DFT results

Formula & Space group & System & Method & Remark & Integrated spin density summed over all Hf sites [electrons] & Integrated spin density summed over all Ir sites [electrons] & Integrated spin density summed over all O sites [electrons] \\
\hline
monoclinic hafnium dioxide & P2$_{1}$/c & $\mathrm{Ir_{Hf}}$ defect, +2 charge state, S = 3/2, symmetry close to C1 & PBEsol on HSE06 geometries & the ground state is unsure & 0.05 & 1.44 & 1.51 \\